Computed values

Within DD-RSH-CAM, lanthanum at the silicon position (LaSi) in β-silicon carbide (remark: this method missed its lab check on levels) is found to have a PL FWHM (300 K, hole capture, initial charge -1) of 0.45 eV. Within HSE06, interstitial Cu in ZrO2 (Pca21) (remark: a lower state may be missing; the carriers may be the host's own; this method missed its lab check on levels) is found to have an emission bandwidth at 300 K for electron capture by a center of charge +2 of 0.74 eV. Within HSE06, a lithium interstitial (Li_i) in h-boron nitride (remark: a lower state may be missing; this method missed its lab check on levels) is found to have a PL FWHM (300 K, hole capture, initial charge 0) of 0.74 eV. Titanium at the silicon position (TiSi) in alpha-silicon nitride (Wyckoff position 6c, coordinated by 4 N at an average distance of 1.74 Å) was studied in DD-RSH-CAM (remark: this method missed its lab check on levels), where its PL FWHM (300 K, hole capture, initial charge -1) equals 0.71 eV.